Computed values

[r2SCAN] amorphous In-Ga oxide (In:Ga = 3:1), In atom (bonded to 6 O; 2.77 Å from the defect) at interstitial H (charge +1; as a hydroxyl; nearest metals In at 2.4 Å, Ga at 2.7 Å, In at 2.7 Å, In at 2.8 Å and In at 2.9 Å) (remark: such values missed their lab check, which had only other elements; a learned potential made the glass): quadrupole coupling C_Q of ¹¹⁵In = 361 MHz, field-gradient asymmetry η = 0.25
[HSE06] beta-Si3N4 in No. 176, P_Si-H_i complex, total magnetic moment 0 μB for q = 0 and 1 μB for q = -1 (remark: it has rearranged away from the named sites; one charge is never the lowest (negative U); such energies were too low in their lab check): vertical photoionization energy (electron release from charge -1) = 3.33 eV, vertical emission energy if radiative (hole capture at charge -1) = 2.44 eV